{"compound": "bond scission of adsorbed CH3C(C)O that gives CH2C(C)O* and H* on ruthenium (10-15)", "method": "rev-vdW-DF2", "TS C···H distance (bond cleavage) [Å]": 1.46, "rigid-slab imaginary frequency at the first-order saddle point, given as a positive number [cm^-1]": 835, "net atomic Bader charges summed over the adsorbate in the transition state [e]": -0.98, "zero-point energy correction to the forward activation energy [eV]": -0.14}